H<sub>3</sub>PO<sub>4</sub>-aided reaction of Si(OH)<sub>3</sub>-N(SiH<sub>3</sub>)<sub>2</sub> (SiN cluster model) with liquid water to break the Si-N bond, 3 extra explicit H2O, [etchant] = 1 M, associative pathway
functional: ωB97M-V/C-PCM//B3LYP-D4
remark: this method missed its lab check; in ωB97M-V/SMD it lies below a neighboring minimum, so is no barrier from that side
Gibbs energy of the second transition state relative to the separated reactants (H transfer, 25 °C): 47.5 kJ/mol
Gibbs energy of the third transition state relative to the separated reactants (Si-N breaks, 25 °C): 39.0 kJ/mol

a free-standing (011) film of 6 cation layers cut from polar orthorhombic (Pca21) ZrO2, polar axis c, 1×2 cell, with 1 × (O²⁻ added on the positive face and O²⁻ taken off on the negative face) per 76 Å² cell
functional: r2SCAN+rVV10
remark: not checked against measurements
mean bond length of O bound to 2 cations (at the polarization's positive face): 2.02 Å
mean Bader charge of O bound to 2 cations (at the polarization's positive face): -1.29 e
mean bond length of O bound to 3 cations (at the polarization's positive face): 2.15 Å
mean Bader charge of O bound to 3 cations (at the polarization's positive face): -1.31 e

amorphous SiO<sub>2</sub> with 4.1 OH/nm², band of the Si-O stretch of O bonded to Hf and Si (mixed with the symmetric Hf-O stretch of O bonded to Hf and Si; motion of the slab's own bonds; the highest in wavenumber of 3 such; one mode per cell) at the reacting site after the step O-H* + (O)2HfCl2* → (O)3HfCl* + HCl (earlier: HfCl4 binds at O-H and loses Cl as HCl, then the grafted group loses Cl as HCl to another O-H), lateral cell size 1.5 nm²
functional: DFT (PBEsol)
remark: not checked against measurements; one small patch, and a learned potential made the glass; the product may have lower forms
infrared intensity (per cell, field normal to the surface): 360 km/mol

clean (0001) surface of ruthenium, Hf(NO3)4 adsorbed on a full inhibitor layer of butanethiol (bound by BuSH → C4H9S* + ½ H2; 5.7 per nm²), less one molecule per cell,, lateral cell area: 1.57 nm²
functional: optB88-vdW//r2SCAN+rVV10
remark: not checked against measurements; the adsorbed precursor is ionized, so this holds only at about one per cell
molecular adsorption energy (negative if bound): -1.31 eV

the reaction SiHI* → SiH* + I* on Si-terminated MnP-type RhSi(011) (axes b < a < c)
functional: RPBE//rev-vdW-DF2
remark: not checked against measurements
reaction energy (each species adsorbed separately): 0.07 eV

pristine platinum (111) surface, one impact of a neutral 6.8 eV Xe atom, 45° off-normal incidence, aimed along a line 1.31 Å from one top-layer Pt atom and 1.61 Å from another, substrate temperature 0 K, at the instant of maximum force on the projectile
functional: r2SCAN meta-GGA
remark: not checked against measurements; one trajectory, not a mean
potential energy (relative to the slab at rest and the projectile far away): 2.62 eV

SiI3OC(CH3)(CHC(CH3)(O)) adsorbed on Ru/Si-terminated CsCl-type RuSi(110)
functional: detailed balance with unit sticking on optB88-vdW//rev-vdW-DF2
remark: the same calculation in rev-vdW-DF2 missed its lab check on binding energies; a lower, chelated state may have been missed
log10 of the desorption rate constant in s⁻¹ (200 °C): 2.1
log10 of the desorption rate constant in s⁻¹ (300 °C): 5.2
log10 of the desorption rate constant in s⁻¹ (400 °C): 7.4

H-covered Ge(111), reaction SiHCl3(g) + H* → SiHCl2* + HCl(g) (exchange with a surface group; the two bonds swap partners) at a surface Ge atom, 1.25 nm² cell
functional: ωB97M-V//r2SCAN+rVV10
remark: not checked against measurements
adsorption energy before reaction (negative if bound): -0.31 eV
reaction energy (from the separated reactants to the separated products): 0.42 eV
reaction energy (from the separated reactants to the adsorbed products, before desorption): 0.21 eV
desorption energy of the gaseous product: 0.22 eV

the gas-phase reaction HfCp2Me2 + HF → HfCpMe2F + CpH
functional: PBE0-D3(BJ)
remark: not checked against measurements
reaction enthalpy at 298 K: -24.6 kJ/mol
reaction entropy at 298 K and 1 bar: 62 J/(mol K)

CF<sub>2</sub> on fluorinated r-TiO<sub>2</sub>(110) with terminal and bridging F densities of 5.2 and 5.2 nm⁻², coverage 0.87 per nm², reacted: CF4 (with F2 from the surface, unbound)
functional: RPBE-D3//r2SCAN+rVV10
remark: not checked against measurements; electrons probably enter the slab's conduction band, so it's sensitive to the cell and method; depends on the slab's thickness; the surface is metastable, as it has a lower form; other products may be lower
reactive adsorption energy from the gas (negative if exothermic): -1.43 eV

InGaZnO<sub>4</sub> in a low-density amorphous state at 5.24 g/cm³, Zn atom (bonded to 3 O; 2.57 Å from the defect) at an O vacancy (charge 0; the missing O was bonded to 2 In and 2 Zn; nearest metals In at 2.1 Å, In at 2.1 Å, Zn at 2.5 Å, Zn at 2.6 Å and Ga at 3.7 Å)
functional: HSE06 on r2SCAN geometries
remark: such values missed their lab check; a learned potential made the glass; includes a lasting rearrangement of the glass
quadrupole coupling C_Q of ⁶⁷Zn: 48.3 MHz

amorphous oxide with a metal composition of In:Ga:Zn = 3:1:1, O atom (bonded to 2 In and 1 Zn; 3.55 Å from the defect) at an O vacancy (charge +2; the missing O was bonded to 2 In and 1 Zn; nearest metals In at 2.6 Å, In at 2.6 Å, Zn at 2.9 Å, Ga at 3.1 Å and In at 3.5 Å)
functional: r2SCAN meta-GGA
remark: such values missed their lab check; a learned potential made the glass; includes a lasting rearrangement of the glass
quadrupole coupling C_Q of ¹⁷O: 5.07 MHz
field-gradient asymmetry η: 0.66